First-principles data

crystal & symmetry & system & theory & remark & result & lab value \\
\hline
Al2GaInO6 & R3, No. 146 & - & HSE06@PBE & - & calculated minimum direct energy gap 4.793 eV & - \\
Ag$_2$CuSn & No. 11 & uniaxial strain ε = -0.5% along [001] & PBE & - & N(E) within ~0.2 eV of E$_F$ 0.248 states/eV per atom & - \\
ZrSn$_3$S$_8$ & No. 166 & uniaxial strain ε = +1.6% along [0001] & PBE & - & calculated E$_g$ 0.61 eV & - \\
Ti$_3$Co$_3$GeSi$_2$ & No. 189 & - & SCAN & - & total magnetic moment per atom 0.15 μB/atom & - \\
GePbCSn & P3m1 & - & LAK & doubtful: it includes the strain energy of another functional's geometry & ΔH$_f$ 0.83 eV/atom & - \\
2H-silicon carbide & - & - & r2SCAN+D4 & doubtful: it includes the strain energy of another functional's geometry & ΔH$_f$ -0.38 eV/atom & SiC (3C, F-43m): formation enthalpy -64 kJ/mol, or -0.332 eV/atom \\
BaCdBiF & No. 129 & uniaxial strain ε = +1% along [001] & PBE & without LO-TO splitting & highest-frequency Γ mode without LO–TO splitting 196 cm^-1 & - \\
ScGaAl$_2$N$_4$ & No. 111 & - & PBE0 & - & calculated E$_g$ 5.08 eV & - \\
W$_2$MoO$_9$ & No. 65 & ε$_{biax}$ = -3% in the (100) plane & MACE-MPA-0 (machine-learned potential) & - & volume 14.9 Å^3/atom & - \\
Ge$_2$Bi$_2$Se$_5$ & No. 8 & - & LDA & doubtful: it includes the strain energy of another functional's geometry & ΔH$_f$ -0.23 eV/atom & - \\
Sn$_3$Ge$_4$Si$_3$ & No. 8 & (001) plane strained biaxially by -3%, remaining dimensions unchanged & r²SCAN & - & N(E) within ~0.2 eV of E$_F$ 0.067 states/eV per atom; strain energy E$_s$ 24.67 meV atom⁻¹; direction-averaged in-plane stress σ$_{ip}$ (positive for tension) -5.411 GPa & - \\
scandium oxide & No. 167 & uniaxial strain ε = -2% along [1-100] & HSE03 & - & calculated minimum direct energy gap 5.936 eV & unstrained Sc2O3 (cubic, Ia-3): band gap 6.0 eV \\